At the r2SCAN level, an O atom (bonded to 2 In, 1 Ga and 1 Zn; to 1 In, 1 Ga and 2 Zn without the defect; 2.26 Å from the defect) at an O vacancy holding two H (charge 0; as two H on metals; the missing O was bonded to 1 In, 1 Ga and 2 Zn; nearest metals Zn at 1.9 Å, Ga at 1.9 Å, Zn at 2.2 Å, In at 2.8 Å and Ga at 3.4 Å) in amorphous In-Ga-Zn oxide (In:Ga:Zn = 3:1:2) (remark: not checked against measurements; a learned potential made the glass; with the core hole its sign may differ) shows an O 1s binding energy shift in the initial-state approximation, relative to the O mean in the pristine film of -0.78 eV and an initial-state oxygen 1s core-electron binding energy minus that of the same atom without the defect of -0.65 eV.
According to r2SCAN, an O atom (bonded to 1 In and 2 Ga; 2.83 Å from the defect) at an O vacancy holding one H (charge +1; as H on metal; the missing O was bonded to 1 Ga and 2 Zn; nearest metals Ga at 1.7 Å, Zn at 2.0 Å, Ga at 3.0 Å, Zn at 3.1 Å and Ga at 3.7 Å) in InGaZnO4 (amorphous, low density, 5.53 g/cm³) (remark: not checked against measurements; a learned potential made the glass; without the cell's charged background, about 0.2 eV higher per unit of positive charge; with the core hole its sign may differ) has an O 1s binding energy shift in the initial-state approximation, relative to the O mean in the pristine film of 0.56 eV and an initial-state oxygen 1s core-electron binding energy minus that of the same atom without the defect of 0.10 eV.
At the r2SCAN level, an O atom (bonded to 3 In; 2.72 Å from the defect) at an O vacancy (charge +2; the missing O was bonded to 4 In; nearest metals In at 2.5 Å, In at 2.6 Å, In at 2.6 Å, In at 2.8 Å and In at 3.3 Å) in In2O3 with an amorphous structure (remark: not checked against measurements; a learned potential made the glass; without the cell's charged background, about 0.2 eV higher per unit of positive charge; with the core hole its sign may differ) shows an O 1s binding energy shift in the initial-state approximation, relative to the O mean in the pristine film of 0.26 eV and an initial-state oxygen 1s core-electron binding energy minus that of the same atom without the defect of 0.37 eV.
At the r2SCAN level, an O atom (bonded to 2 Ga and 1 Zn; 3.87 Å from the defect) at an O vacancy holding two H (charge +2; as one H on metal and a hydroxyl; the missing O was bonded to 2 Ga and 1 Zn; nearest metals Ga at 1.9 Å, Ga at 2.0 Å, Zn at 2.9 Å, Ga at 3.3 Å and Ga at 3.3 Å) in In-Ga-Zn oxide (amorphous, 1:3:2 metal atomic ratio) (remark: not checked against measurements; a learned potential made the glass; without the cell's charged background, about 0.2 eV higher per unit of positive charge; with the core hole its sign may differ) shows an O 1s binding energy shift in the initial-state approximation, relative to the O mean in the pristine film of -0.17 eV and an initial-state oxygen 1s core-electron binding energy minus that of the same atom without the defect of 0.11 eV.
At the r2SCAN level, an O atom (bonded to 3 In and 1 Zn; 3.84 Å from the defect) at interstitial H (charge -1; as a hydroxyl; nearest metals Zn at 2.5 Å, Zn at 2.6 Å, In at 2.6 Å, In at 2.8 Å and Ga at 2.8 Å) in In-Ga-Zn oxide (amorphous, 2:1:1 metal atomic ratio) (remark: not checked against measurements; a learned potential made the glass; metals trap two of the electrons, and in HSE06 such forms are almost never as stable as charge +1; includes a lasting rearrangement of the glass; without the cell's charged background, about 0.2 eV higher per unit of positive charge; with the core hole its sign may differ) shows an O 1s binding energy shift in the initial-state approximation, relative to the O mean in the pristine film of -0.01 eV and an initial-state oxygen 1s core-electron binding energy minus that of the same atom without the defect of -0.29 eV.
According to r2SCAN, an O atom (bonded to 1 In and 2 Ga; 2.64 Å from the defect) at an O vacancy holding two H (charge 0; as two H on metals; the missing O was bonded to 3 In and 1 Ga; nearest metals Ga at 1.9 Å, In at 2.2 Å, In at 2.3 Å, In at 2.5 Å and In at 3.4 Å) in amorphous In-Ga oxide (In:Ga = 2:1) (remark: not checked against measurements; a learned potential made the glass; with the core hole its sign may differ) has an O 1s binding energy shift in the initial-state approximation, relative to the O mean in the pristine film of 0.61 eV and an initial-state oxygen 1s core-electron binding energy minus that of the same atom without the defect of 0.06 eV.
At the r2SCAN level, an O atom (bonded to 4 In; 3.84 Å from the defect) at interstitial H (charge -1; as a hydroxyl; nearest metals Zn at 2.4 Å, In at 2.6 Å, In at 2.6 Å, In at 3.0 Å and In at 3.0 Å) in In-Ga-Zn oxide (amorphous, 4:2:3 metal atomic ratio) (remark: not checked against measurements; a learned potential made the glass; it may ionize in a larger cell; metals trap two of the electrons, and in HSE06 such forms are almost never as stable as charge +1; includes a lasting rearrangement of the glass; without the cell's charged background, about 0.2 eV higher per unit of positive charge; with the core hole its sign may differ) shows an O 1s binding energy shift in the initial-state approximation, relative to the O mean in the pristine film of -0.15 eV and an initial-state oxygen 1s core-electron binding energy minus that of the same atom without the defect of -0.21 eV.
At the r2SCAN level, an O atom (bonded to 3 In and 1 Ga; 3.21 Å from the defect) at interstitial H (charge +1; as a hydroxyl; nearest metals Zn at 2.4 Å, In at 2.7 Å, In at 2.9 Å, In at 2.9 Å and In at 2.9 Å) in In-Ga-Zn oxide (amorphous, 5:1:3 metal atomic ratio) (remark: not checked against measurements; a learned potential made the glass; includes a lasting rearrangement of the glass; without the cell's charged background, about 0.2 eV higher per unit of positive charge; with the core hole its sign may differ) shows an O 1s binding energy shift in the initial-state approximation, relative to the O mean in the pristine film of -0.07 eV and an initial-state oxygen 1s core-electron binding energy minus that of the same atom without the defect of -0.09 eV.